Calculated properties

r²SCAN predicts that O_i near the a-Al2O3/a-InGaZnO4 interface (5.3 Å into the amorphous InGaZnO4 from interface 2, bonded to 1 Ga + 1 O + 1 Zn at charge +2, bonded to 1 Ga + 2 In at charge -2) (remark: one site in one model; the glass itself may hold the carrier; the same calculation in HSE06 missed its lab check) has an E(+1/0) − E_V, with E_V of amorphous InGaZnO4 of 0.61 eV.
HISS predicts that a vacant O site with 2 N occupying 2 adjacent O sites, near the amorphous SiO2/amorphous InGaZnO4 interface (1.3 Å deep in a-InGaZnO4, measured from interface 1) (remark: one site in one model; a metastable level in HSE06; the same calculation in HSE06 missed its lab check) has an E(+1/0) − E_V, with E_V of amorphous InGaZnO4 of 2.24 eV.
r²SCAN predicts that an O vacancy with added H near the interface of amorphous HfO2 on amorphous InGaZnO4 (1.0 Å into the amorphous InGaZnO4 from interface 1) (remark: one site in one model; a metastable level in HSE06; the glass itself may hold the carrier; the passivant doesn't stay bonded at the defect; includes a wider rearrangement of the stack; its depth differs with its charge; the same calculation in HSE06 missed its lab check) has an E(+2/+1) − E_V, with E_V of amorphous InGaZnO4 of 1.29 eV.